Simulation summary

| compound | space group | functional | result | lab value |
|---|---|---|---|---|
| TiCa2O4 | P4_2/ncm, #138 | r²SCAN | calculated minimum direct energy gap 2.64 eV | - |
| BiOAt | R-3m, #166 | r²SCAN+rVV10 | effective mass of electrons 0.32 mₑ | - |
| Bi2CaLi4 | R-3m, #166 | HSE | calculated minimum direct energy gap 1.42 eV | - |
| LaTlSe2 | R-3m, #166 | r²SCAN+rVV10 | m*_DOS,e 3.19 mₑ; electron effective mass in the lightest direction 1.03 mₑ; heaviest principal electron mass 2.16 mₑ; energy of the next band above the CBM at the same k-point, relative to the CBM 0.39 eV; m*_DOS,h 0.37 mₑ; hole effective mass in the lightest direction 0.26 mₑ | - |
| HgCsO | I4/mmm, #139 | HSE | calculated minimum direct energy gap 2.96 eV | - |
| HgSc3C | Pm-3m, #221 | r²SCAN | max. atomic moment 0.08 μ_B; magnetization 0.08 T; absolute spin polarisation at the Fermi level 58 %; E(lowest non-FM order) − E(FM) 5 meV per magnetic atom | - |
| Ba2Na2OTe2 | I4/mmm, #139 | an independent-particle absorption spectrum (r²SCAN, shifted to r²SCAN+rVV10's gap) | calculated offset of the absorption edge above Eg 0.29 eV | - |
| GaScO3 | C2/m, #12 | r²SCAN | enthalpy of formation -3.0 eV per atom | - |
| ThRhSi3 | I4mm | anisotropic Eliashberg theory in PBEsol | Tc obtained by solving the anisotropic Eliashberg equations 0.3 K | superconducting temperature = 1.76 K (tI10) |
| Ru2LiSi | Fm-3m, #225 | r²SCAN, from the Fermi surface | average plasma frequency 8.69 eV | - |
| Th2O3Se | P4/nmm | r²SCAN+rVV10 | net spin moment 0.0 Bohr magnetons per atom | - |
| CNOF5 | Cm, #8 | rev-vdW-DF2 | enthalpy of formation -1.4 eV per atom | - |
| SrIrSi | P4/nmm | r²SCAN+rVV10 | net spin moment 0.0 Bohr magnetons per atom | - |
| K2Pb2S3 | P2/c | r²SCAN | volume 34 A^3/atom | - |
| Zn3WO6 | R-3 | HSE | calculated Eg 4.0 eV | - |
| La2Pd6B | P4/mmm | r²SCAN | volume 18 A^3/atom | - |